We ran HSE06 on TeSO₄ (Cc) and found that its formation energy is -0.97 eV atom⁻¹.